DFT results

orthorhombic Cu3Sn (001) grown on orthorhombic Bi2TeO6 (110) by r2SCAN+rVV10 (remark: this method failed a lab check: work of separation) => work per unit area to separate the interface into two free surfaces 1.34 J/m²
Fm-3m Th(110) on F-43m InAs(110) by r2SCAN+rVV10 (remark: this method failed a lab check: work of separation) => work per unit area to separate the interface into two free surfaces 2.06 J/m²
orthorhombic MoO3 (100) grown on tetragonal LaOF (101) by r2SCAN+rVV10 => work per unit area to separate the interface into two free surfaces 0.356 J/m², minimum interfacial distance 2.73 Å, interface dipole Δ 0.238 eV
orthorhombic BiTi8O7 (010) grown on orthorhombic SrSn (001) by r2SCAN+rVV10 => work per unit area to separate the interface into two free surfaces 0.888 J/m², minimum interfacial distance 2.70 Å, contact potential Vc -0.332 eV
Pnma SrCO3(101) on Fd-3m C(100) by r2SCAN+rVV10 => work per unit area to separate the interface into two free surfaces 0.192 J/m², minimum interfacial distance 1.49 Å, interface dipole Δ -2.33 eV
cubic PbS (100) grown on rock-salt MgO (100), fit 2 by r2SCAN+rVV10 => work per unit area to separate the interface into two free surfaces 0.465 J/m², minimum interfacial distance 2.75 Å, interface dipole Δ 0.330 eV
MAX-phase Ti2AlN (0001) grown on tetragonal La2O2Te (101) by r2SCAN+rVV10 (remark: this method failed a lab check: work of separation) => work per unit area to separate the interface into two free surfaces 1.28 J/m²
cubic Laves phase YPt2 (111) grown on fcc Pd (111) by r2SCAN+rVV10 => work per unit area to separate the interface into two free surfaces 4.17 J/m², minimum interfacial distance 2.45 Å, contact potential Vc -1.59 eV
tetragonal NbAs (101) grown on cubic BaS (100), fit 2 by r2SCAN+rVV10 (remark: this method failed a lab check: work of separation) => work per unit area to separate the interface into two free surfaces 0.808 J/m²
perovskite KMgH3 (110) grown on cubic BaSnO3 (110), fit 4 by r2SCAN+rVV10 => work per unit area to separate the interface into two free surfaces 1.54 J/m², minimum interfacial distance 0.993 Å, interface dipole Δ -1.01 eV
B2 HoMg (100) grown on orthorhombic NiGe (001) by r2SCAN+rVV10 => work per unit area to separate the interface into two free surfaces 3.20 J/m², minimum interfacial distance 2.63 Å, contact potential Vc -1.56 eV
B2 ErMg (110) grown on rhombohedral ZnSnF6 (01-12) by r2SCAN+rVV10 (remark: this method failed a lab check: work of separation) => work per unit area to separate the interface into two free surfaces 5.40 J/m²
fcc Au (111) grown on ferroelectric orthorhombic HfO2 (100), fit 4 by r2SCAN+rVV10 (remark: this method failed a lab check: work of separation) => work per unit area to separate the interface into two free surfaces 0.674 J/m²
CsCl-type NdCd (110) grown on CsCl-type ThTe (110) by r2SCAN+rVV10 => work per unit area to separate the interface into two free surfaces 1.94 J/m², minimum interfacial distance 3.34 Å, contact potential Vc 0.886 eV
cubic Ge (100) grown on cubic GaSb (100) by r2SCAN+rVV10 => work per unit area to separate the interface into two free surfaces 1.37 J/m², minimum interfacial distance 2.42 Å, interface dipole Δ 0.426 eV
Cmce Bi2TeO6(010) on P-3m1 Mg3Sb2(0001) by r2SCAN+rVV10 => work per unit area to separate the interface into two free surfaces 2.03 J/m², minimum interfacial distance 1.94 Å, interface dipole Δ 1.91 eV
Fm-3m RbI(100) on R-3m Bi2Te2S(0001) by r2SCAN+rVV10 => work per unit area to separate the interface into two free surfaces 0.213 J/m², minimum interfacial distance 3.93 Å, interface dipole Δ -0.260 eV
NiAl (110)/TaN-terminated TaN (10−11) (tungsten carbide structure) by r2SCAN+rVV10 => reversible work per unit area to separate the interface into two free surfaces 2.73 J/m², min(W_sep, 2γ_metal) 2.73 J/m², Young contact angle θY 68.4 deg, equilibrium interfacial distance d0 2.17 Å
Fm-3m Ir(111) on Fm-3m K2SnCl6(111) by r2SCAN+rVV10 (remark: this method failed a lab check: work of separation) => work per unit area to separate the interface into two free surfaces 0.398 J/m²
bcc Nb (110) grown on orthorhombic BaZnOS (010) by r2SCAN+rVV10 (remark: this method failed a lab check: work of separation) => work per unit area to separate the interface into two free surfaces 1.57 J/m²
cubic ZrB12 (110) grown on rock-salt MgO (100) by r2SCAN+rVV10 (remark: this method failed a lab check: work of separation) => work per unit area to separate the interface into two free surfaces 1.06 J/m²
tetragonal Sn (100) grown on cubic Sc3InN (110) by r2SCAN+rVV10 => work per unit area to separate the interface into two free surfaces 1.86 J/m², minimum interfacial distance 2.86 Å, contact potential Vc 1.19 eV
hexagonal WS2 (0001) grown on orthorhombic FeSe2 (001) by r2SCAN+rVV10 => work per unit area to separate the interface into two free surfaces 0.327 J/m², minimum interfacial distance 3.26 Å, interface dipole Δ 0.0366 eV
tetragonal Ti5Si4 (001) grown on tetragonal LaOF (001) by r2SCAN+rVV10 (remark: this method failed a lab check: work of separation) => work per unit area to separate the interface into two free surfaces 1.75 J/m²
scheelite-type ZrGeO4 (001) grown on cubic SrSe (100) by r2SCAN+rVV10 => work per unit area to separate the interface into two free surfaces 0.536 J/m², minimum interfacial distance 2.45 Å, interface dipole Δ 0.752 eV
bcc Li (100) grown on orthorhombic HfSi2 (021), fit 4 by r2SCAN+rVV10 => work per unit area to separate the interface into two free surfaces 1.88 J/m², minimum interfacial distance 2.45 Å, contact potential Vc -1.87 eV
Pmmn Cu3Al(100) on P63/mmc InSe(0001) by r2SCAN+rVV10 (remark: this method failed a lab check: work of separation) => work per unit area to separate the interface into two free surfaces 0.520 J/m²
rhombohedral BaNiF6 (11-20) grown on orthorhombic SrSi6N8 (100) by r2SCAN+rVV10 => work per unit area to separate the interface into two free surfaces 2.38 J/m², minimum interfacial distance 1.61 Å, interface dipole Δ 1.08 eV
tetragonal Hf3Si2 (110) grown on hexagonal Mg (10-11) by r2SCAN+rVV10 => work per unit area to separate the interface into two free surfaces 2.62 J/m², minimum interfacial distance 2.91 Å, contact potential Vc 0.261 eV
Pm-3m SrMg(110) on R-3m PtCoO2(01-12) by r2SCAN+rVV10 => work per unit area to separate the interface into two free surfaces 2.49 J/m², minimum interfacial distance 2.28 Å, contact potential Vc -2.22 eV
Fm-3m HoAs(100) on P42/mnm MgF2(100) by r2SCAN+rVV10 (remark: this method failed a lab check: work of separation) => work per unit area to separate the interface into two free surfaces 0.628 J/m²
bcc Nb (100) grown on rhombohedral AgScO2 (01-12) by r2SCAN+rVV10 (remark: this method failed a lab check: work of separation) => work per unit area to separate the interface into two free surfaces 2.75 J/m²